First-principles data

hexagonal NaCuS [P6$_{3}$/mmc] was studied in hybrid DFT (HSE06), where its computed smallest valence-to-conduction band separation at the same k-point equals 1.59 eV.
Within hybrid DFT (HSE06), monoclinic LiSbS$_{2}$ [C2/c] is found to have a computed smallest valence-to-conduction band separation at the same k-point of 1.02 eV and a density of 3.73 g/cm³.
Within hybrid DFT (HSE06), beta-cesium lead bromide is found to have a computed smallest valence-to-conduction band separation at the same k-point of 2.38 eV.
Si4BC4S [P3m1] was studied in hybrid DFT (HSE06), where its computed smallest valence-to-conduction band separation at the same k-point equals 3.94 eV.